Computed values

PtAl$_{2}$ (Fm$\bar{3}$m, No. 225), randomly placed Al vacancies, c = 5.8/100 per lattice site, or 9% relative to Al sites only by PBEsol (remark: the lattice partly rebuilt itself on relaxing; a cell changed shape, which a film might not allow) -> typical nearest-neighbor distance d(Pt–Pt) 3.41 Å, typical separation of Pt from its nearest Al neighbour 2.50 Å, typical nearest-neighbor distance d(Al–Al) 2.81 Å